{"compound": "BeZnSe2", "space_group": "P3m1", "system": "+3% shear strain between [0001] and [11-20]", "method": "HSE06@PBE", "computed Eg^dir [eV]": 3.114}
{"compound": "monoclinic O5TiW", "space_group": "Pm", "system": "+1% isotropic strain within the (001) plane", "method": "r2SCAN meta-GGA", "mean atomic volume [Å³ per atom]": 12.1}
{"compound": "germanium(IV) selenide", "system": "nanosheet", "method": "GGA-PBEsol", "minimum optical phonon frequency ω_min at the Γ point (imaginary modes negative) [cm^-1]": 99.51}
{"compound": "2H delafossite copper indium oxide", "method": "GGA-PBEsol", "lattice constant a [Å]": 3.310, "unit-cell edge length c [Å]": 11.54, "theoretical density [g/cm3]": 6.380, "average nearest-neighbour interatomic distance [Å]": 1.915, "shortest O–X distance (X in the first shell) [Å]": 1.824, "maximum distance from O to its first-shell neighbors [Å]": 1.824}
{"compound": "cubic CsI6RbSn", "space_group": "F-43m", "system": "-0.75% isotropic strain within the (111) plane", "method": "PET-OMat-S (machine-learned potential)", "strain energy per atom [meV/atom]": 0.325, "avg. in-plane stress (+ = tension) [GPa]": -0.139}
{"compound": "monoclinic CaCd4Sb4Ti", "space_group": "P2/m", "system": "+2.4% uniaxial strain parallel to [010]", "method": "GGA-PBE", "net magnetic moment μ [Bohr magnetons per atom]": 0.17}
{"compound": "BrIn2P", "system": "nanosheet", "method": "GGA-PBE", "CBM depth below vacuum [eV]": 5.34}
{"compound": "tetragonal NbO6Pb2Ru", "space_group": "P4/mmm", "method": "MACE-MPA-0 (machine-learned potential)", "minimum optical phonon frequency ω_min at the Γ point (imaginary modes negative) [cm^-1]": -96.11}